Simulation summary

1. ZrCo2Be2 (C2/m): DFT-r2SCAN density ρ 6.31 g cm⁻³, energy relative to competing phases 122 meV/atom, cohesive energy of the solid 4.71 eV per atom, electronic density of states at the Fermi level N(E_F) 0.38 per eV per atom
2. Si2IBr4 (P-1): r²SCAN+D3 density ρ 3.34 g cm⁻³
3. PbSnS3 (P21/m): DFT-r2SCAN density ρ 5.37 g cm⁻³, energy relative to competing phases 106 meV/atom, cohesive energy of the solid 3.45 eV per atom [expt.: PbSnS3 (orthorhombic, Pnma): density 6.01 g/cm³ (calculated from X-ray cell)]
4. Ti4CrMn6Fe (R-3m): DFT-r2SCAN density ρ 6.27 g cm⁻³, energy relative to competing phases 43 meV/atom, cohesive energy of the solid 3.95 eV per atom, electronic density of states at the Fermi level N(E_F) 0.60 per eV per atom
5. Th3Ge2 (P4/mbm): DFT-r2SCAN density ρ 10.50 g cm⁻³, energy relative to competing phases -4 meV/atom, cohesive energy of the solid 5.87 eV per atom, electronic density of states at the Fermi level N(E_F) 0.83 per eV per atom [expt.: density 10.48 g/cm³ (tetragonal)]
6. LaSbSe (Pnma): r²SCAN+rVV10 density ρ 6.73 g cm⁻³, energy relative to competing phases -115 meV/atom, cohesive energy of the solid 5.01 eV per atom, electronic density of states at the Fermi level N(E_F) 0.02 per eV per atom
7. LiB12C2 (Pm): DFT-r2SCAN density ρ 2.30 g cm⁻³, energy relative to competing phases 95 meV/atom, cohesive energy of the solid 6.18 eV per atom, electronic density of states at the Fermi level N(E_F) 0.24 per eV per atom
8. CsCr3Te3 (P63/m): DFT-PBE density ρ 5.67 g cm⁻³, energy relative to competing phases -32 meV/atom, cohesive energy of the solid 3.30 eV per atom, electronic density of states at the Fermi level N(E_F) 0.24 per eV per atom
9. NpOs2Si2 (I4/mmm): DFT-PBE density ρ 13.29 g cm⁻³, energy relative to competing phases -80 meV/atom, cohesive energy of the solid 6.66 eV per atom, electronic density of states at the Fermi level N(E_F) 0.89 per eV per atom
10. Cu2NiO3 (Cccm): DFT-r2SCAN density ρ 6.24 g cm⁻³, energy relative to competing phases 21 meV/atom, cohesive energy of the solid 4.37 eV per atom
11. Be2(BO3)Br (C2): DFT-r2SCAN density ρ 2.78 g cm⁻³, energy relative to competing phases -54 meV/atom, cohesive energy of the solid 5.88 eV per atom
12. Ba2CuNiO4 (I-42m): DFT-PBE density ρ 6.27 g cm⁻³, energy relative to competing phases 130 meV/atom, cohesive energy of the solid 4.67 eV per atom, electronic density of states at the Fermi level N(E_F) 0.83 per eV per atom
13. LiNiBr3 (R3c): r²SCAN+U+rVV10 density ρ 4.65 g cm⁻³, energy relative to competing phases 67 meV/atom
14. Ba3InO (Pm-3m): r²SCAN+rVV10 density ρ 5.49 g cm⁻³, cohesive energy of the solid 3.87 eV per atom, electronic density of states at the Fermi level N(E_F) 0.694 per eV per atom
15. Na5Hf2F13 (C2/m): DFT-r2SCAN density ρ 4.55 g cm⁻³, energy relative to competing phases -20 meV/atom, cohesive energy of the solid 5.08 eV per atom
16. LiSrBi (P4/nmm): DFT-r2SCAN density ρ 5.72 g cm⁻³, energy relative to competing phases 13 meV/atom, cohesive energy of the solid 2.88 eV per atom
17. PdSiBr7 (P-1): r²SCAN+rVV10 density ρ 4.21 g cm⁻³, cohesive energy of the solid 2.80 eV per atom
18. Tl2SnS3 (C2/m): r²SCAN+rVV10 density ρ 6.60 g cm⁻³, cohesive energy of the solid 3.40 eV per atom [expt.: density 6.27 g/cm³ (monoclinic)]
19. ordered Zr0.5Ti0.5O2 (P2/c): DFT-PBE density ρ 5.18 g cm⁻³, energy relative to competing phases 26 meV/atom, cohesive energy of the solid 7.21 eV per atom [expt.: Zr0.5Ti0.5O2 (orthorhombic, Pbcn): density 5.15 g/cm³ (theoretical density from unit cell)]
20. RbAuF6 (R-3): r²SCAN+rVV10 density ρ 5.47 g cm⁻³, energy relative to competing phases -184 meV/atom, cohesive energy of the solid 2.98 eV per atom
21. MnRuO3 (R-3): r²SCAN+U density ρ 6.23 g cm⁻³, energy relative to competing phases 55 meV/atom, electronic density of states at the Fermi level N(E_F) 0.44 per eV per atom
22. Ta4VN5 (P-6m2): DFT-r2SCAN density ρ 13.53 g cm⁻³, energy relative to competing phases 51 meV/atom, cohesive energy of the solid 7.35 eV per atom, electronic density of states at the Fermi level N(E_F) 0.05 per eV per atom
23. HfRhGe (P-62m): DFT-r2SCAN density ρ 12.02 g cm⁻³, energy relative to competing phases 9 meV/atom, cohesive energy of the solid 6.15 eV per atom, electronic density of states at the Fermi level N(E_F) 0.56 per eV per atom
24. ludlockite PbFe4As10O22: r²SCAN+U+rVV10 density ρ 4.66 g cm⁻³, energy relative to competing phases -6 meV/atom [expt.: density 4.4 g/cm³ (ludlockite, measured specific gravity)]
25. La3Co2Si2N3 (I4/mmm): DFT-r2SCAN density ρ 6.65 g cm⁻³, energy relative to competing phases -65 meV/atom, cohesive energy of the solid 5.70 eV per atom, electronic density of states at the Fermi level N(E_F) 0.35 per eV per atom
26. VMo2N3 (P3m1): DFT-r2SCAN density ρ 8.28 g cm⁻³, cohesive energy of the solid 5.83 eV per atom, electronic density of states at the Fermi level N(E_F) 0.33 per eV per atom
27. CuMoF8 (P4212): r²SCAN+U density ρ 2.90 g cm⁻³
28. Li2NiMoO4 (C2/c): r²SCAN+U density ρ 5.12 g cm⁻³, energy relative to competing phases 55 meV/atom
29. Li2MnTiO4 (I-4m2): r²SCAN+U density ρ 3.91 g cm⁻³, energy relative to competing phases 57 meV/atom
30. BaLaAlTiO6 (R3m): DFT-r2SCAN density ρ 6.27 g cm⁻³, energy relative to competing phases 31 meV/atom, cohesive energy of the solid 6.61 eV per atom
31. Ag2MnPdF6 (P21/c): r²SCAN+U density ρ 5.96 g cm⁻³, energy relative to competing phases 32 meV/atom
32. ScHfBe4C4 (P-3m1): r²SCAN+rVV10 density ρ 5.60 g cm⁻³, cohesive energy of the solid 6.20 eV per atom, electronic density of states at the Fermi level N(E_F) 0.205 per eV per atom